{"formula": "amorphous In-Zn-O with In:Zn = 1:3", "case": "In atom (bonded to 5 O at 2.06 to 2.30 Å), defect-free, melt-quenched sample 5", "xc": "LAK on r2SCAN geometries", "remark": "such values missed their lab check, which had only other elements; a learned potential made the glass", "¹¹⁵In quadrupolar coupling constant C_Q [MHz]": -256}
{"formula": "amorphous In-Zn-O with In:Zn = 1:1", "case": "In atom (bonded to 6 O; 3.99 Å from the defect) at an O vacancy (charge 0; the missing O was bonded to 1 In and 2 Zn; nearest metals Zn at 1.4 Å, Zn at 1.7 Å, In at 1.9 Å, Zn at 3.4 Å and Zn at 3.5 Å)", "xc": "r²SCAN", "remark": "such values missed their lab check, which had only other elements; a learned potential made the glass; the sign means little, as η is near 1", "¹¹⁵In quadrupolar coupling constant C_Q [MHz]": 159, "η (EFG)": 0.95}
{"formula": "a-In–Ga–Zn–O with cation ratio In:Ga:Zn = 10:1:1", "case": "In atom (with a share of the trapped electrons; neighbours O at 2.10, 2.20, 2.24 and 2.26 Å; nearest metal In at 2.75 Å; 2.78 Å from the defect) at an O vacancy holding one H (charge -1; as H on metal; the missing O was bonded to 4 In; nearest metals In at 2.0 Å, In at 2.4 Å, Zn at 2.6 Å, In at 2.8 Å and In at 2.8 Å)", "xc": "HSE06 on r2SCAN geometries", "remark": "such values missed their lab check, which had only other elements; a learned potential made the glass; it may ionize in a larger cell; metals trap two of the electrons, and in HSE06 such forms are almost never as stable as charge +1; includes a lasting rearrangement of the glass", "¹¹⁵In quadrupolar coupling constant C_Q [MHz]": -284, "η (EFG)": 0.18}
{"formula": "amorphous In-Ga-Zn oxide (In:Ga:Zn = 1:4:1)", "case": "In atom (neighbours O at 2.05, 2.08, 2.12, 2.19 and 2.26 Å; nearest metal Zn at 3.04 Å; 2.79 Å from the defect) at an O vacancy (charge +2; the missing O was bonded to 2 In and 1 Ga; nearest metals In at 2.3 Å, Ga at 2.7 Å, In at 2.8 Å, Ga at 3.1 Å and Ga at 3.3 Å)", "xc": "HSE06 on r2SCAN geometries", "remark": "such values missed their lab check, which had only other elements; a learned potential made the glass", "¹¹⁵In quadrupolar coupling constant C_Q [MHz]": 180, "η (EFG)": 0.31}
{"formula": "amorphous In-Zn-O with In:Zn = 5:1", "case": "In atom (bonded to 6 O; to 5 O without the defect; 3.78 Å from the defect) at an O vacancy (charge 0; the missing O was bonded to 3 In; nearest metals In at 1.5 Å, In at 1.9 Å, In at 2.7 Å, In at 2.8 Å and Zn at 2.9 Å)", "xc": "HSE06 on r2SCAN geometries", "remark": "such values missed their lab check, which had only other elements; a learned potential made the glass", "¹¹⁵In quadrupolar coupling constant C_Q [MHz]": 116}
{"formula": "low-density non-crystalline InGaZnO₄ (mass density 5.24 g/cm³)", "case": "In atom (bonded to 6 O; 3.94 Å from the defect) at an O vacancy with one H 2.5 Å away (charge -1; as H on metal; the missing O was bonded to 1 In and 2 Zn; the metals nearest to the vacant site are Zn at 1.2 Å, In at 1.9 Å, Zn at 2.8 Å, Ga at 3.1 Å and Ga at 3.4 Å)", "xc": "LAK on r2SCAN geometries", "remark": "such values missed their lab check, which had only other elements; a learned potential made the glass; metals trap two of the electrons, and in HSE06 such forms are almost never as stable as charge +1", "¹¹⁵In quadrupolar coupling constant C_Q [MHz]": -332}
{"formula": "amorphous In-Ga-O with In:Ga = 2:1", "case": "In atom (bonded to 7 O; to 6 O without the defect; 3.53 Å from the defect) at an O vacancy holding one H (charge +1; as H on metal; the missing O was bonded to 1 In and 2 Ga; nearest metals In at 1.6 Å, Ga at 1.9 Å, Ga at 3.2 Å, In at 3.2 Å and Ga at 3.3 Å)", "xc": "r²SCAN", "remark": "such values missed their lab check, which had only other elements; a learned potential made the glass; includes a lasting rearrangement of the glass", "¹¹⁵In quadrupolar coupling constant C_Q [MHz]": 128, "η (EFG)": 0.08}
{"formula": "amorphous In-Ga-Zn oxide (In:Ga:Zn = 4:1:1)", "case": "In atom (bonded to 5 O; 3.20 Å from the defect) at an O vacancy (charge +2; the missing O was bonded to 2 In and 1 Zn; nearest metals Zn at 1.9 Å, In at 1.9 Å, In at 2.3 Å, In at 3.1 Å and In at 3.2 Å)", "xc": "r²SCAN", "remark": "such values missed their lab check, which had only other elements; a learned potential made the glass", "¹¹⁵In quadrupolar coupling constant C_Q [MHz]": -227, "η (EFG)": 0.68}
{"formula": "a-In–Ga–Zn–O with cation ratio In:Ga:Zn = 3:2:1", "case": "In atom (bonded to 5 O; 2.68 Å from the defect) at interstitial H (charge -1; as H on metal; nearest metals In at 1.9 Å, In at 2.2 Å, In at 2.7 Å, In at 2.8 Å and Ga at 2.9 Å)", "xc": "HSE06 on r2SCAN geometries", "remark": "such values missed their lab check, which had only other elements; a learned potential made the glass; usually not the lowest form at this charge", "¹¹⁵In quadrupolar coupling constant C_Q [MHz]": 286}
{"formula": "amorphous In-Zn oxide (In:Zn = 1:2)", "case": "In atom (bonded to 5 O; 3.13 Å from the defect) at interstitial H (charge -1; as a hydroxyl; nearest metals Zn at 2.4 Å, Zn at 2.5 Å, Zn at 2.5 Å, Zn at 2.5 Å and In at 3.1 Å)", "xc": "HSE06 on r2SCAN geometries", "remark": "such values missed their lab check, which had only other elements; a learned potential made the glass; it may ionize in a larger cell; metals trap two of the electrons, and in HSE06 such forms are almost never as stable as charge +1; includes a lasting rearrangement of the glass; the sign means little, as η is near 1", "¹¹⁵In quadrupolar coupling constant C_Q [MHz]": 202}
{"formula": "a-In–Ga–Zn–O with cation ratio In:Ga:Zn = 1:2:1", "case": "In atom (with a share of the trapped electrons; neighbours O at 2.16, 2.28 and 2.52 Å; nearest metal Ga at 3.02 Å; 2.48 Å from the defect) at interstitial H (charge -1; as a hydroxyl; nearest metals In at 2.5 Å, Zn at 2.6 Å, In at 2.7 Å, In at 2.7 Å and Zn at 2.8 Å)", "xc": "LAK on r2SCAN geometries", "remark": "such values missed their lab check, which had only other elements; a learned potential made the glass; it may ionize in a larger cell; metals trap two of the electrons, and in HSE06 such forms are almost never as stable as charge +1; includes a lasting rearrangement of the glass; the sign means little, as η is near 1", "¹¹⁵In quadrupolar coupling constant C_Q [MHz]": -277, "η (EFG)": 0.94}
{"formula": "a-In–Ga–Zn–O with cation ratio In:Ga:Zn = 2:1:2", "case": "In atom (bonded to 5 O; 3.20 Å from the defect) at interstitial H (charge -1; as H on metal; nearest metals In at 1.8 Å, In at 2.0 Å, Zn at 2.4 Å, Zn at 2.7 Å and In at 3.2 Å)", "xc": "r²SCAN", "remark": "such values missed their lab check, which had only other elements; a learned potential made the glass; usually not the lowest form at this charge", "¹¹⁵In quadrupolar coupling constant C_Q [MHz]": -115, "η (EFG)": 0.14}
{"formula": "amorphous In-Ga-O with In:Ga = 3:1", "case": "In atom (bonded to 5 O; 3.91 Å from the defect) at interstitial H (charge +1; as a hydroxyl; nearest metals In at 2.4 Å, In at 2.6 Å, In at 2.6 Å, In at 2.8 Å and In at 2.9 Å)", "xc": "HSE06 on r2SCAN geometries", "remark": "such values missed their lab check, which had only other elements; a learned potential made the glass", "¹¹⁵In quadrupolar coupling constant C_Q [MHz]": 269}
{"formula": "amorphous In-Ga-Zn oxide (In:Ga:Zn = 5:1:3)", "case": "In atom (bonded to 5 O at 2.00 to 2.20 Å), defect-free, quenched sample 6", "xc": "r2SCAN with semicore states", "remark": "such values missed their lab check, which had only other elements; a learned potential made the glass", "¹¹⁵In quadrupolar coupling constant C_Q [MHz]": -198}
{"formula": "a-In–Ga–Zn–O with cation ratio In:Ga:Zn = 2:1:3", "case": "In atom (bonded to 5 O; to 6 O without the defect; 2.66 Å from the defect) at an O vacancy (charge +2; the missing O was bonded to 2 In and 1 Zn; nearest metals Zn at 2.4 Å, Zn at 2.6 Å, In at 2.7 Å, In at 3.0 Å and In at 3.1 Å)", "xc": "HSE06 on r2SCAN geometries", "remark": "such values missed their lab check, which had only other elements; a learned potential made the glass", "¹¹⁵In quadrupolar coupling constant C_Q [MHz]": 322}
{"formula": "amorphous In-Ga-O with In:Ga = 1:2", "case": "In atom (with a share of the trapped electrons; neighbours O at 2.09, 2.14 and 2.22 Å; nearest metal In at 2.83 Å; 1.82 Å from the defect) at an O vacancy holding one H (charge -1; as H on metal; the missing O was bonded to 2 In and 2 Ga; nearest metals In at 1.8 Å, Ga at 2.0 Å, In at 2.1 Å, Ga at 2.5 Å and Ga at 3.7 Å)", "xc": "HSE06 on r2SCAN geometries", "remark": "such values missed their lab check, which had only other elements; a learned potential made the glass; metals trap two of the electrons, and in HSE06 such forms are almost never as stable as charge +1", "¹¹⁵In quadrupolar coupling constant C_Q [MHz]": -324, "η (EFG)": 0.85}
{"formula": "amorphous In-Ga-O with In:Ga = 1:5", "case": "In atom (bonded to 5 O and 1 H; to 6 O without the defect; 1.86 Å from the defect) at an O vacancy holding one H (charge -1; as H on metal; the missing O was bonded to 1 In and 2 Ga; nearest metals Ga at 1.3 Å, Ga at 2.0 Å, In at 2.2 Å, Ga at 3.5 Å and Ga at 3.6 Å)", "xc": "LAK on r2SCAN geometries", "remark": "such values missed their lab check, which had only other elements; a learned potential made the glass; metals trap two of the electrons, and in HSE06 such forms are almost never as stable as charge +1", "¹¹⁵In quadrupolar coupling constant C_Q [MHz]": 250}
{"formula": "amorphous In2O3", "case": "In atom (bonded to 5 O at 2.07 to 2.20 Å), defect-free, quenched sample 7", "xc": "r2SCAN with semicore states", "remark": "such values missed their lab check, which had only other elements; a learned potential made the glass", "¹¹⁵In quadrupolar coupling constant C_Q [MHz]": 82}
{"formula": "amorphous In-Zn-O with In:Zn = 2:1", "case": "In atom (bonded to 5 O; 3.56 Å from the defect) at an O vacancy (charge +2; the missing O was bonded to 3 In; nearest metals In at 2.0 Å, In at 2.3 Å, Zn at 3.3 Å, In at 3.3 Å and In at 3.6 Å)", "xc": "LAK on r2SCAN geometries", "remark": "such values missed their lab check, which had only other elements; a learned potential made the glass; the structure isn't a minimum in HSE06; includes a lasting rearrangement of the glass", "¹¹⁵In quadrupolar coupling constant C_Q [MHz]": 123}
{"formula": "amorphous In-Ga-Zn oxide (In:Ga:Zn = 2:3:1)", "case": "In atom (with a share of the trapped electrons; neighbours O at 2.08, 2.12, 2.12 and 2.36 Å; nearest metal Zn at 2.53 Å; 2.2 Å from the defect) at an O vacancy with one H 2.9 Å away (charge -1; as H on metal; the missing O was bonded to 2 In and 2 Ga; the metals nearest to the vacant site are Zn at 0.9 Å, In at 2.2 Å, In at 2.4 Å, Ga at 2.6 Å and Zn at 3.4 Å)", "xc": "r²SCAN", "remark": "such values missed their lab check, which had only other elements; a learned potential made the glass; metals trap two of the electrons, and in HSE06 such forms are almost never as stable as charge +1", "¹¹⁵In quadrupolar coupling constant C_Q [MHz]": -268, "η (EFG)": 0.33}
{"formula": "a-In–Ga–Zn–O with cation ratio In:Ga:Zn = 2:1:1", "case": "In atom (with a share of the trapped electrons; neighbours O at 2.11, 2.18, 2.24, 2.33 and 2.38 Å; nearest metal Ga at 2.65 Å; 1.95 Å from the defect) at an O vacancy with one H 2.9 Å away (charge -1; as H on metal; the missing O was bonded to 2 In, 1 Ga and 1 Zn; the metals nearest to the vacant site are Ga at 1.6 Å, In at 1.9 Å, Zn at 2.3 Å, In at 2.3 Å and Zn at 3.0 Å)", "xc": "LAK on r2SCAN geometries", "remark": "such values missed their lab check, which had only other elements; a learned potential made the glass; it may ionize in a larger cell; metals trap two of the electrons, and in HSE06 such forms are almost never as stable as charge +1", "¹¹⁵In quadrupolar coupling constant C_Q [MHz]": -181, "η (EFG)": 0.49}
{"formula": "amorphous In-Ga-Zn oxide (In:Ga:Zn = 3:1:1)", "case": "In atom (bonded to 4 O; 3.70 Å from the defect) at an O vacancy (charge +2; the missing O was bonded to 2 In and 2 Zn; nearest metals Zn at 2.2 Å, In at 2.5 Å, Zn at 2.6 Å, In at 2.7 Å and Zn at 3.6 Å)", "xc": "LAK on r2SCAN geometries", "remark": "such values missed their lab check, which had only other elements; a learned potential made the glass", "¹¹⁵In quadrupolar coupling constant C_Q [MHz]": -142}
{"formula": "a-In–Ga–Zn–O with cation ratio In:Ga:Zn = 1:3:2", "case": "In atom (bonded to 5 O; 2.78 Å from the defect) at interstitial H (charge +1; as a hydroxyl; nearest metals Zn at 2.5 Å, Zn at 2.5 Å, In at 2.6 Å, In at 2.7 Å and In at 2.8 Å)", "xc": "r²SCAN", "remark": "such values missed their lab check, which had only other elements; a learned potential made the glass", "¹¹⁵In quadrupolar coupling constant C_Q [MHz]": 216, "η (EFG)": 0.14}
{"formula": "amorphous In-Ga-O with In:Ga = 1:1", "case": "In atom (bonded to 6 O at 2.14 to 2.32 Å), defect-free, melt-quenched sample 8", "xc": "r2SCAN with semicore states", "remark": "such values missed their lab check, which had only other elements; a learned potential made the glass", "¹¹⁵In quadrupolar coupling constant C_Q [MHz]": 139}